Computed values

| formula | symmetry | system | functional | remark | result |
|---|---|---|---|---|---|
| Ir | Fm-3m | La on Ir's site | optB86b-vdW on r2SCAN geometries | not checked against measurements; may not be converged with the cell's size | solution energy (against bulk La) 1.56 eV |
| Ti2N | P42/mnm | Li on Ti's site | r2SCAN | not checked against measurements | solution energy (against bulk Li and bulk Ti) 2.03 eV |
| Si4O5N2 in non-crystalline form | - | one HCl molecule, lowest-energy site in one cell, centered 2.72 Å from the nearest atom of the pristine glass, shortest contact H–O 2.23 Å | rev-vdW-DF2 on r2SCAN+rVV10 geometries | not checked against measurements; a learned potential made the glass; for the intact gas, which may also react with the glass | solution energy (from the free gas, negative if bound) -0.11 eV |
| Ru interstitial in hydrogenated amorphous silicon carbonitride (a-SiCN:H, 39 at.% H) | - | in charge state -1, E_F = (E_VBM + E_CBM)/2, averaged over the most favourable site per cell | DD-PBE0 on r2SCAN geometries | not checked against measurements; the glass is a bond-switching model | solution energy (against a free Ru atom) -2.33 eV |
| hydrogenated amorphous carbon (a-C:H, 36 at.% H, C96H54 cell) | - | one H2O molecule, min.-energy site, 1 cell, d(center–nearest atom) = 2.55 Å in pristine glass, min. contact d(H···H) = 2.18 Å | r2SCAN+rVV10 | not checked against measurements; the glass is a bond-switching model; for the intact gas, which may also react with the glass | solution energy (from the free gas, negative if bound) -0.59 eV; zero-point correction to the solution energy 0.07 eV |
| amorphous Ti38B25N37 with one added Rh atom | - | seeded in the largest open-volume sites and relaxed, site-averaged | PBEsol on r2SCAN geometries | not checked against measurements; a learned potential made the glass | solution energy (against bulk Rh) -0.12 eV |
| Al3Ti | I4/mmm | Ga-on-Al substitution, lowest-energy inequivalent site | RPBE on r2SCAN geometries | not checked against measurements | solution energy (against bulk Ga and bulk Al) -0.01 eV |
| amorphous SiOCN with 11% H (modelled as Si40O40N18C10H14) | - | one N2 molecule, at one cell's lowest site, centred 3.18 Å from the nearest atom of the undisturbed glass, closest contact N to H 2.84 Å | r2SCAN on r2SCAN+rVV10 geometries | not checked against measurements; the glass is a bond-switching model; for the intact gas, which may also react with the glass | solution energy (from the free gas, negative if bound) -0.11 eV |
| Pd | Fm-3m | C bound to a monovacancy, C coordination: 5 Pd, vacancy E_f included, reference state: C (diamond) | RPBE on rescaled r2SCAN geometries | not checked against measurements; run without spin, though r2SCAN would give the crystal moments; a site further from the vacancy may bind it more | solution energy (without zero-point energy) 1.38 eV |
| MoN | Pnma | interstitial H, most stable site, H taken from H2 gas | r2SCAN+rVV10 on rescaled r2SCAN geometries | not checked against measurements; the defect's cell may have distorted, which slightly raises its energy | solution energy (without zero-point energy) 1.90 eV; solution energy (with zero-point energy from r2SCAN) 2.02 eV |
| Ru | P63/mmc | H bound to a monovacancy, hydrogen uptake from gaseous H2 at a site bordered by 3 Ru, counting the cost of creating the vacancy | RPBE on rescaled r2SCAN geometries | not checked against measurements | solution energy (without zero-point energy) 2.59 eV; solution energy (with zero-point energy from r2SCAN) 2.63 eV |
| an extra Al atom in amorphous SiOₓ with x = 1.75 | - | charge +3, Fermi level at mid-gap, mean over cells' lowest sites | r2SCAN | not checked against measurements; the glass is a bond-switching model | solution energy (against bulk Al) 6.11 eV; solution energy (against a free Al atom) 2.53 eV |
| HfSiO4 in non-crystalline form | - | one H2O molecule, lowest-energy site in one cell, centered 2.46 Å from the nearest atom of the pristine glass, shortest contact H–O 1.72 Å | PBE0-D3(BJ) on r2SCAN+rVV10 geometries | not checked against measurements; a learned potential made the glass; for the intact gas, which may also react with the glass | solution energy (from the free gas, negative if bound) -1.67 eV |
| Al2Cu | I4/mcm | Ru-on-Al substitution | RPBE on r2SCAN geometries | not checked against measurements | solution energy (against bulk Ru and bulk Al) 0.21 eV |
| an extra B atom in amorphous Ta50Si20N30 | - | relaxed from the largest voids, mean over sites | r2SCAN | not checked against measurements; a learned potential made the glass; the glass settled further at some sites | solution energy (against bulk B) 0.39 eV |
| NbC | Fm-3m | Ru-on-C substitution, Δμ_i ≤ 0 and vacancy E_f ≥ 0 as the only bounds on the rich limits, no limits from other compounds | r2SCAN | not checked against measurements | solution energy (Nb-rich, Ru from bulk Ru) 4.79 eV; solution energy (C-rich, Ru from bulk Ru) 4.85 eV |
| Ti2AlC | P63/mmc | interstitial B, most stable site, B next to 3 Al, B taken from B2H6 with release of H2 | r2SCAN+rVV10 on rescaled r2SCAN geometries | not checked against measurements | solution energy (without zero-point energy) 0.22 eV; solution energy (with zero-point energy from r2SCAN) -0.15 eV |
| porous organosilicate glass (SiCOH) with two methyl groups to three Si (modelled as Si27C18O45H54) | - | one Kr atom, at one cell's lowest site, centred 2.71 Å from the nearest atom of the undisturbed glass, closest contact Kr to H 3.07 Å | rev-vdW-DF2 on r2SCAN+rVV10 geometries | not checked against measurements; the glass is a bond-switching model | solution energy (from the free gas, negative if bound) -0.23 eV |
| amorphous Si3N4 with one added Tl atom | - | in charge state +1, E_F = (E_VBM + E_CBM)/2, averaged over the most favourable site per cell | r2SCAN | not checked against measurements; a learned potential made the glass; the guest binds to a flaw of the glass in some cells; the glass settled further in some cells | solution energy (against bulk Tl) 1.56 eV; solution energy (against a free Tl atom) -0.53 eV |
| W | Im-3m | Cl interstitial, lowest-energy site, Cl coordinated by 4 W, Cl from HCl with H2 released | RPBE on rescaled r2SCAN geometries | not checked against measurements | solution energy (without zero-point energy) 9.22 eV; solution energy (with zero-point energy from r2SCAN) 9.26 eV |
| HfN | Fm-3m | Mn-on-N substitution, Δμ_i ≤ 0 and vacancy E_f ≥ 0 as the only bounds on the rich limits, no limits from other compounds | RPBE on r2SCAN geometries | not checked against measurements | solution energy (Hf-rich, Mn from bulk Mn) 4.01 eV; solution energy (N-rich, Mn from bulk Mn) 4.78 eV |
| ZrB2 | P6/mmm | Mo-on-Zr substitution | PBEsol on r2SCAN geometries | not checked against measurements; may not be converged with the cell's size | solution energy (against bulk Mo and bulk Zr) 2.39 eV |
| amorphous Si3N4 with one added Co atom | - | in charge state -1, E_F = (E_VBM + E_CBM)/2, averaged over the most favourable site per cell | r2SCAN | not checked against measurements; a learned potential made the glass; the guest binds to a flaw of the glass in some cells | solution energy (against bulk Co) 1.63 eV; solution energy (against a free Co atom) -2.99 eV |
| amorphous Al2O3 with one added Ge atom | - | in the 0 charge state, mean over the most stable site of each cell | r2SCAN | not checked against measurements; a learned potential made the glass | solution energy (against bulk Ge) 2.95 eV; solution energy (against a free Ge atom) -0.93 eV |